{"compound": "SrPt₅Si₂", "space_group": "Immm", "method": "r²SCAN", "formation energy from the elements [eV per atom]": -0.9}
{"compound": "PbIn₂ThTe₄", "space_group": "P2/m", "method": "HSE", "calculated bandgap [eV]": 0.6}
{"compound": "Ca₄H₆O", "space_group": "P4₂/nmc", "method": "r²SCAN", "EFG tensor eigenvalue V_zz for Ca [×10²¹ V/m²]": -4.13, "asymmetry parameter η of the Ca EFG tensor": 0.12, "magnitude of the Ca quadrupole coupling constant [MHz]": 4.08, "position of the highest-frequency peak in the calcium NQR spectrum [MHz]": 0.873, "EFG tensor eigenvalue V_zz for O [×10²¹ V/m²]": 1.30, "asymmetry parameter η of the O EFG tensor": 0.00}
{"compound": "Li₃Y₂PuTe₆", "space_group": "C2/m", "method": "r2SCAN+rVV10", "Y 4d orbital occupancy per atom": 1.8, "Pu 6d orbital occupancy per atom": 2.2, "Pu 5f orbital occupancy per atom": 5.4, "band center ε_5f − E_VBM of occupied Pu states [eV]": -0.70, "Te 5s orbital occupancy per atom": 1.7, "band center ε_5s − E_VBM of occupied Te states [eV]": -10.53}